First-principles data

[r²SCAN] polar orthorhombic Hf0.5Zr0.5O2 (space group 29) with cation-site Pr at 6.25% and compensating O vacancies on 1.56% of the O sublattice, zero stress, single Hf15Zr15Pr2O63 SQS, single domain, axis 1 ∥ long axis, axis 3 ∥ P (fluorite reference) (remark: not checked against measurements): piezoelectric coefficient e33 = -1.43 C/m2, piezoelectric coefficient e31 = -1.80 C/m2, piezoelectric coefficient e32 = -1.72 C/m2, piezoelectric coefficient e15 = -0.33 C/m2, piezoelectric coefficient e24 = 0.63 C/m2
[r²SCAN] gallium zinc oxide (amorphous, 1 Ga per 1 Zn), O atom (bonded to 1 Ga and 2 Zn; 3.81 Å from the defect) at interstitial H (charge -1; as a hydroxyl; nearest metals Zn at 2.4 Å, Ga at 2.4 Å, Zn at 2.4 Å, Zn at 2.6 Å and Ga at 3.2 Å) (remark: such values missed their lab check; a learned potential made the glass; metals trap two of the electrons; includes a lasting rearrangement of the glass; the sign means little, as η is near 1): C_Q(¹⁷O) = 5.15 MHz, η (EFG) = 0.93
[r2SCAN ΔSCF] amorphous 10:1:1 indium-gallium-zinc oxide, In atom (neighbours O at 2.09, 2.15, 2.16 and 2.21 Å; H at 1.74 Å; nearest metal Zn at 3.12 Å; 1.74 Å from the defect) at an O vacancy holding one H (charge -1; as H on metal; the missing O was bonded to 4 In; nearest metals In at 2.0 Å, In at 2.0 Å, In at 2.5 Å, In at 2.5 Å and Zn at 3.4 Å) (remark: not checked against measurements; a learned potential made the glass; it may ionize in a larger cell; metals trap two of the electrons, and in HSE06 such forms are almost never as stable as charge +1; without the cell's charged background, about 0.2 eV higher per unit of positive charge): In 3d chemical shift in binding energy, referenced to the average of all In sites in the defect-free film = -0.35 eV
[r2SCAN+rVV10] silicon dangling bond backed by two Si and one O near the interface of SiO2 on Si0.75Ge0.25(001) biaxially strained to Si, 0.7 Å into the Si0.75Ge0.25 from interface 2, total charge 0, reaction: Si• + HF → Si-F + H (remark: one path at one site in one model; not checked against measurements): ΔE(∞), reactants and products each at infinite separation = 0.08 eV